Simulation summary

## rhombohedral Rb<sub>2</sub>Sr(TeO<sub>3</sub>)<sub>2</sub> (R-3m, No. 166)
DFT (r2SCAN) results
formation energy per atom: -1.81 eV atom⁻¹

## orthorhombic HfCrSi<sub>2</sub> (Pbam, No. 55)
DFT (r2SCAN) results
formation energy per atom: -0.54 eV atom⁻¹

## cubic Rb<sub>2</sub>NaEuCl<sub>6</sub> (Fm-3m, No. 225)
r2SCAN+rVV10 results
formation energy per atom: -2.31 eV atom⁻¹

## orthorhombic La<sub>5</sub>CoSb<sub>2</sub> (Pbam, No. 55)
r2SCAN+rVV10 results
formation energy per atom: -0.84 eV atom⁻¹

## tetragonal Ag<sub>4</sub>Au<sub>4</sub>In (I4/mmm, No. 139)
DFT (r2SCAN) results
formation energy per atom: -0.10 eV atom⁻¹

## rhombohedral ScRu<sub>2</sub>RhGa<sub>4</sub> (R-3m, No. 166)
DFT (r2SCAN) results
formation energy per atom: -0.54 eV atom⁻¹

## KCr5Te8 (C2/m)
r2SCAN+rVV10 results
formation energy per atom: -0.56 eV atom⁻¹

## monoclinic AuZn<sub>2</sub>Ga (P2<sub>1</sub>/m, No. 11)
DFT (r2SCAN) results
formation energy per atom: -0.10 eV atom⁻¹